Simulation summary

[MACE-MPA-0 (machine-learned potential)] SnHfS2Se2 (P3m1, no. 156), V_{Sn}^{×}, 24-atom simulation cell, with respect to the elemental phases (remark: doubtful: it includes the strain energy of another functional's geometry): formation energy = 2.81 eV
[GGA-PBEsol] AlRu (R-3m, no. 166), V_{Al}^{×}, (111) biaxial strain ε = -1.5%, 32-atom cell, Ru-rich limit: formation energy = 3.15 eV
[GGA-PBE] AlInCdO4 (R3m, no. 160) (remark: without LO-TO splitting): highest zone-center phonon frequency = 649 cm⁻¹
[GGA-PBEsol] ordered Cd0.2Zn0.8S (R3m, no. 160), (11-20)-oriented surface, slab thickness = 5.8 Å: surface energy = 0.48 J/m²